crystal; functional; remark; result
O vacancy with one H inside, in amorphous InGaO (cation ratio In:Ga = 1:5); HSE06; "a learned potential made the glass; not checked against measurements; the RPA puts such levels lower in energy; some of its traps are shallow in r2SCAN, and may ionise in a larger cell"; "site-to-site variation (standard deviation) of the +1/-1 defect level 0.27 eV; site-to-site variation (standard deviation) of the +1/-1 level, after any energetically favourable hop at each charge 0.29 eV"
Cl-for-O substitution in amorphous In-Zn oxide with 2 In to every 1 Zn; HISS; "a learned potential made the glass; not checked against measurements; some sites trap no further electrons; some of its traps are shallow in r2SCAN, and may ionise in a larger cell"; site-to-site variation (standard deviation) of the +1/-1 defect level 0.49 eV
Cl-for-O substitution in amorphous In-Ga oxide with 3 In to every 1 Ga; HSE06 (relaxed in HSE06); "a learned potential made the glass; not checked against measurements; some sites trap no further electrons; some of its traps are shallow in r2SCAN, and may ionise in a larger cell"; site-to-site variation (standard deviation) of the +1/-1 defect level 0.41 eV
N-for-O substitution in amorphous In-Zn oxide with 1 In to every 2 Zn; DD-PBE0; "a learned potential made the glass; not checked against measurements, and a related check on crystals missed"; "site-to-site variation (standard deviation) of the +1/-1 defect level 0.19 eV; site-to-site standard deviation of the charge transition level ε(+1/-1) relative to the VBM 0.23 eV"
O vacancy with one H inside, in amorphous InZnO (cation ratio In:Zn = 1:1); r²SCAN; "a learned potential made the glass; not checked against measurements; the RPA puts such levels lower in energy; leaves out sites that trap nothing; some of its traps are shallow in r2SCAN, and may ionise in a larger cell"; "site-to-site variation (standard deviation) of the +1/-1 defect level 0.34 eV; site-to-site variation (standard deviation) of the +1/-1 level, after any energetically favourable hop at each charge 0.23 eV"
nitrogen-on-oxygen substitutional defect in amorphous indium-gallium-zinc oxide (In:Ga:Zn molar ratio of 2:1:2); DD-PBE0; "a learned potential made the glass; not checked against measurements, and a related check on crystals missed"; "site-to-site variation (standard deviation) of the +1/-1 defect level 0.26 eV; site-to-site standard deviation of the charge transition level ε(+1/-1) relative to the VBM 0.28 eV"
fluorine-on-oxygen substitutional defect in amorphous indium-gallium-zinc oxide (In:Ga:Zn molar ratio of 3:1:2); r²SCAN; "a learned potential made the glass; not checked against measurements; some sites trap no further electrons; some of its traps are shallow in r2SCAN, and may ionise in a larger cell"; site-to-site variation (standard deviation) of the +1/-1 defect level 0.30 eV
O vacancy with one H inside, in amorphous GaZnO (cation ratio Ga:Zn = 1:1); HISS; "a learned potential made the glass; not checked against measurements; some of its traps are shallow in r2SCAN, and may ionise in a larger cell"; "site-to-site variation (standard deviation) of the +1/-1 defect level 0.29 eV; site-to-site variation (standard deviation) of the +1/-1 level, after any energetically favourable hop at each charge 0.28 eV"
nitrogen-on-oxygen substitutional defect in amorphous indium-gallium-zinc oxide (In:Ga:Zn molar ratio of 2:2:1); r²SCAN; "a learned potential made the glass; not checked against measurements, and a related check on crystals missed; a single hole may be bound too weakly"; "site-to-site variation (standard deviation) of the +1/0 defect level 0.35 eV; site-to-site variation (standard deviation) of the 0/-1 defect level 0.34 eV; site-to-site standard deviation of the charge transition level ε(+1/0) relative to the VBM 0.37 eV; site-to-site standard deviation of the charge transition level ε(0/-1) relative to the VBM 0.37 eV"
O at an interstitial site in amorphous In-Ga oxide (In:Ga = 2:1 at. ratio); r²SCAN; "a learned potential made the glass; not checked against measurements, and a related check on crystals missed"; "site-to-site variation (standard deviation) of the 0/-2 defect level 0.19 eV; site-to-site standard deviation of the charge transition level ε(0/-2) relative to the VBM 0.20 eV"
two H trapped at one O vacancy in amorphous In–Ga–Zn–O with an In:Ga:Zn cation ratio of 2:3:1; HISS; "a learned potential made the glass; not checked against measurements"; "site-to-site variation (standard deviation) of the +2/0 defect level 0.19 eV; site-to-site variation (standard deviation) of the +2/0 level, after any energetically favourable hop at each charge 0.21 eV"
an O vacancy holding two H in amorphous In-Zn oxide (In:Zn = 1:5); DD-PBE0; "a learned potential made the glass; not checked against measurements"; "site-to-site variation (standard deviation) of the +2/0 defect level 0.15 eV; site-to-site variation (standard deviation) of the +2/0 level, after any energetically favourable hop at each charge 0.15 eV"
F-for-O substitution in amorphous In-Ga oxide with 1 In to every 1 Ga; r²SCAN; "a learned potential made the glass; not checked against measurements; some sites trap no further electrons; some of its traps are shallow in r2SCAN, and may ionise in a larger cell"; site-to-site variation (standard deviation) of the +1/-1 defect level 0.31 eV
O_i in a-In-Ga-Zn-O (In:Ga:Zn = 3:1:1); DD-PBE0; "a learned potential made the glass; not checked against measurements, and a related check on crystals missed"; "site-to-site variation (standard deviation) of the 0/-2 defect level 0.26 eV; site-to-site standard deviation of the charge transition level ε(0/-2) relative to the VBM 0.24 eV"
nitrogen-on-oxygen substitutional defect in amorphous indium-gallium-zinc oxide (In:Ga:Zn molar ratio of 4:1:1); HISS; "a learned potential made the glass; not checked against measurements, and a related check on crystals missed"; "site-to-site variation (standard deviation) of the +1/-1 defect level 0.25 eV; site-to-site standard deviation of the charge transition level ε(+1/-1) relative to the VBM 0.29 eV"
one N atom replacing one O atom in a-InGaZnO4 at a reduced density of 5.24 g/cm³; DD-PBE0; "a learned potential made the glass; not checked against measurements, and a related check on crystals missed; a single hole may be bound too weakly"; "site-to-site variation (standard deviation) of the +1/0 defect level 0.40 eV; site-to-site variation (standard deviation) of the 0/-1 defect level 0.37 eV; site-to-site standard deviation of the charge transition level ε(+1/0) relative to the VBM 0.39 eV; site-to-site standard deviation of the charge transition level ε(0/-1) relative to the VBM 0.38 eV"
H_i in a-In-Ga-Zn-O (In:Ga:Zn = 2:1:3); HSE06 (relaxed in HSE06); "a learned potential made the glass; not checked against measurements; the RPA puts such levels lower in energy; some of its traps are shallow in r2SCAN, and may ionise in a larger cell"; "site-to-site variation (standard deviation) of the +1/-1 defect level 0.21 eV; site-to-site variation (standard deviation) of the +1/-1 level, after any energetically favourable hop at each charge 0.22 eV"
N on O's site in amorphous In-Ga-Zn oxide (In:Ga:Zn = 1:1:4); DD-PBE0; "a learned potential made the glass; not checked against measurements, and a related check on crystals missed"; "site-to-site variation (standard deviation) of the +1/-1 defect level 0.18 eV; site-to-site standard deviation of the charge transition level ε(+1/-1) relative to the VBM 0.17 eV"
nitrogen-on-oxygen substitutional defect in amorphous indium-gallium-zinc oxide (In:Ga:Zn molar ratio of 2:1:1); HSE06 (relaxed in HSE06); "a learned potential made the glass; not checked against measurements, and a related check on crystals missed"; "site-to-site variation (standard deviation) of the +1/-1 defect level 0.23 eV; site-to-site variation (standard deviation) of the +1/0 defect level 0.40 eV; site-to-site variation (standard deviation) of the 0/-1 defect level 0.35 eV; site-to-site standard deviation of the charge transition level ε(+1/-1) relative to the VBM 0.24 eV; site-to-site standard deviation of the charge transition level ε(+1/0) relative to the VBM 0.40 eV; site-to-site standard deviation of the charge transition level ε(0/-1) relative to the VBM 0.36 eV"
H_i in a-In-Ga-Zn-O (In:Ga:Zn = 3:2:1); HISS; "a learned potential made the glass; not checked against measurements"; site-to-site spread (1σ) in the (+1/-1) defect level with only the hydride included in charge state -1 0.17 eV
F on O's site in amorphous In-Ga-Zn oxide (In:Ga:Zn = 4:2:3); HSE06; "a learned potential made the glass; not checked against measurements; some of its traps are shallow in r2SCAN, and may ionise in a larger cell"; site-to-site variation (standard deviation) of the +1/-1 defect level 0.20 eV
interstitial H in amorphous In-Ga-Zn oxide (In:Ga:Zn = 5:1:3); HSE06 (relaxed in HSE06); "a learned potential made the glass; not checked against measurements; the RPA puts such levels lower in energy; some of its traps are shallow in r2SCAN, and may ionise in a larger cell"; "site-to-site variation (standard deviation) of the +1/-1 defect level 0.18 eV; site-to-site variation (standard deviation) of the +1/-1 level, after any energetically favourable hop at each charge 0.21 eV"
O-site N dopant in a-Ga2O3; r²SCAN; "a learned potential made the glass; not checked against measurements, and a related check on crystals missed"; "site-to-site variation (standard deviation) of the +1/-1 defect level 0.25 eV; site-to-site standard deviation of the charge transition level ε(+1/-1) relative to the VBM 0.28 eV"
F on O's site in amorphous In-Ga-Zn oxide (In:Ga:Zn = 1:3:6); HSE06; "a learned potential made the glass; not checked against measurements; some of its traps are shallow in r2SCAN, and may ionise in a larger cell"; site-to-site variation (standard deviation) of the +1/-1 defect level 0.17 eV